Simulation summary

Formula	Symmetry	System	Method	Result
CaAl2Se4	R-3m	-	DFT (r2SCAN)	bulk modulus 25 GPa
Mn2Co4SiAs	P21/m	-	DFT (r2SCAN)	volume 12.2 Å³/atom
TiCrAs	P-62m	-	DFT (r2SCAN)	bulk modulus 118 GPa
GaSnSb	P6_3/mmc	(10-10) face	r2SCAN+rVV10	surface energy 0.74 J/m2